Q: What does RPBE give for diffusion of C atoms along the Σ5 (310) symmetric tilt grain boundary ([001] tilt axis) in bcc W (remark: the same calculation in r2SCAN missed its lab check)?
A: The energy of the substitutional C above the most stable state of C there is 2.40 eV and the energy of the interstitial C above the most stable state of C there is 0.00 eV.

Task: estimate the DFT (PBEsol) result for C transport along the Σ9 (221) symmetric [1$\bar{1}$0]-tilt grain boundary in face-centered cubic Ir (remark: the same calculation in r2SCAN missed its lab check).
Answer: energy of the substitutional C above the most stable state of C there 1.78 eV and energy of the interstitial C above the most stable state of C there 0.00 eV